DFT results

When Mn$_2$ScTaO$_6$ (space group P2$_1$/c) is calculated with r²SCAN+U, the formation enthalpy is -2.9 eV/atom. When KLi$_2$Bi$_3$S$_6$ (space group C2/m) is calculated with r2SCAN meta-GGA, the electron effective mass m$_n$* (density of states) is 0.45 mₑ, the 300 K effective density of conduction-band states N$_C$ is 7.6e+18 cm⁻³, the energy separation between the two lowest conduction bands is 0.72 eV, the m$_h$ is 1.3 mₑ, the density-of-states mass m$_d$* for holes is 3.3 mₑ and the N$_v$ at room temperature is 1.5e+20 cm⁻³.